{"compound": "orthorhombic GaB₇N₈", "space_group": "Imm2", "system": "at 1.5 gigapascals", "method": "r2SCAN+D4", "volume [Å³/atom]": 9.4}